First-principles data

amorphous Sb32Ge10Se58 | DFT-r2SCAN (remark: a learned potential made the glass) | low-frequency dielectric constant: 20.4
a-Si$_{0.78}$Zr$_{0.22}$O$_2$ | DFT-r2SCAN (remark: a learned potential made the glass) | low-frequency dielectric constant: 5.60
amorphous Zr70Si20Ta10 oxide | r2SCAN+rVV10 (remark: a learned potential made the glass) | volumetric mass density: 5.145 g/cm^3 | Young modulus: 117 GPa | cation coordination number (mean): 5.85 | mean nearest-neighbour bond distance: 2.046 Å | energy of formation: -3.43 eV per atom
a-As$_{23}$Ge$_{14}$S$_{40}$Se$_{23}$ | DFT-r2SCAN (remark: a learned potential made the glass) | low-frequency dielectric constant: 7.40
a-Ga$_{19}$Ge$_{27}$S$_{54}$ | DFT-r2SCAN (remark: a learned potential made the glass) | low-frequency dielectric constant: 15.5
a-Ta$_{0.35}$Ti$_{0.07}$Te$_{0.58}$O$_{2.175}$ | r2SCAN+rVV10 (remark: a learned potential made the glass) | volumetric mass density: 6.112 g/cm^3 | Young modulus: 62.7 GPa | cation coordination number (mean): 4.68 | mean nearest-neighbour bond distance: 1.957 Å | energy of formation: -1.98 eV per atom
a-In$_{0.77}$Zn$_{0.1}$Al$_{0.08}$Ga$_{0.05}$O$_{1.45}$ | r2SCAN with HSE06's shift (remark: a learned potential made the glass) | index of refraction (n) for 633 nm light: 2.092
a-Ta$_{0.72}$Ba$_{0.28}$O$_{2.08}$ | r2SCAN with HSE06's shift (remark: a learned potential made the glass) | calculated Tauc band gap: 4.86 eV | index of refraction (n) for 633 nm light: 2.002
a-Zn$_{0.42}$Ga$_{0.3}$Sn$_{0.14}$W$_{0.14}$O$_{1.57}$ | r2SCAN with HSE06's shift (remark: a learned potential made the glass) | calculated Tauc band gap: 3.46 eV | index of refraction (n) for 633 nm light: 1.966
a-HfSiSrO$_x$N$_y$ (Hf:Si:Sr = 54:35:11, O:N = 57:43) | r2SCAN with HSE06's shift (remark: a learned potential made the glass) | calculated Tauc band gap: 3.79 eV | index of refraction (n) for 633 nm light: 2.121
a-Ge$_{28}$Sb$_{24}$Se$_{28}$Te$_{20}$ | DFT-r2SCAN (remark: a learned potential made the glass) | low-frequency dielectric constant: 27.8
a-Si$_{0.48}$C$_{0.24}$B$_{0.17}$N$_{0.11}$ (ρ = 2.307 g/cm³) | r2SCAN with HSE06's shift (remark: a learned potential made the glass; this method failed a lab check: refractive index) | index of refraction (n) for 633 nm light: 3.131